MnIr8 [I4/mmm]; MS-PBEl; theoretical electronic band gap: 0.00 eV
Ta₂Nb₂CN [Imm2, orthorhombic]; BEEF-vdW (remark: doubtful: it includes the strain energy of another functional's geometry); heat of formation: -0.59 eV/atom
Zn₂Cd₄Te₅Se [Cm, monoclinic]; DFT (r2SCAN); heat of formation: -0.58 eV/atom
Sc4AsP2Te [Cmmm]; hybrid DFT (HSE06); atomic volume: 20.6 Å³ per atom
calcium magnesium nitride (CaMg₂N₂) [P3̄m1, trigonal], -2.25% strain along the [0001] axis, no transverse cell relaxation; DFT (PBEsol); strain energy: 3.782 meV atom⁻¹; uniaxial stress σ (positive in tension): -4.113 GPa
ScCo2Pb [Fm-3m]; DFT (r2SCAN); heat of formation: -0.09 eV/atom
Sn₃S₂Se₄ [Cm, monoclinic], +1% (001) biaxial strain; r²SCAN+D3(BJ) (remark: without LO-TO splitting); highest optical phonon frequency at Γ: 305 cm⁻¹
ZnZrRh intermetallic [P4/nmm, tetragonal]; DFT (r2SCAN); atomic volume: 16.4 Å³ per atom